compound & symmetry & case & method & remark & result \\
\hline
Pb4SnSe2Te3(010) surface & Imm2 & 12.6 Å thick film & MACE-MPA-0 (machine-learned potential) & - & surface energy γ 0.09 J/m^2 \\
ScRh3Si7 & R-3c & zinc on the silicon site (9-fold site), 1/28 substitution & rev-vdW-DF2 & - & density of states N(E) averaged over approximately EF ± 0.4 eV 0.151 states/eV per atom \\
stannite-type Cu2HgGeTe4 & - & - & PBEsol & - & ΔEf -0.10 eV/atom \\
CuHgF5 & C2/m & cadmium on the mercury site, 1/4 substitution & HSE06 & doubtful: the cell isn't fully relaxed & calculated widest band gap in the vicinity of the Fermi level 2.348 eV; calculated E_gap (HOMO-LUMO) 2.348 eV; total magnetic moment per cell 0.000 μ_B; maximum spin magnetic moment on a single atom 1.301 μ_B \\
AgHgSI(010) surface & P212121 & 3.8 Å thick film & GW (G₀W₀@PBE) & - & calculated smallest direct gap 4.204 eV \\
IrAsTe & P21/c & - & r2SCAN & - & mh* (harmonic average over directions) 0.294 m_e \\
IrCoGa2 & Fm-3m & neutral antisite iridium on the cobalt sublattice, 32-atom cell, μi = μi(pure element) & PBEsol & - & formation enthalpy -0.09 eV \\
Ag6Al5 & Cm & - & r²SCAN-L & - & density of states N(E) averaged over approximately EF ± 0.4 eV 0.318 states/eV per atom \\